DFT results

crystal; space group; theory; bulk modulus [GPa]
trigonal InGa3TeSe3; P3m1; PBE+D3(BJ); 29
rhombohedral Co2Ag3; R-3m; EAM (force field); 143
LaScNb2O8; C2; SevenNet-l3i5 (machine-learned potential); 129
trigonal SiSSe; P3m1; DFT (LDA); 45
BaCuInH6; F-43m; PET-OMat-S (machine-learned potential); 49
trigonal Li2SnF6 (lithium hexafluorostannate); P-31m; SevenNet-0 (machine-learned potential); 56
rock-salt ScAs; Fm-3m; DFT (PBEsol); 93
rhombohedral Mg2SSe; R3m; CHGNet 0.3.0+D3(BJ) (machine-learned potential); 44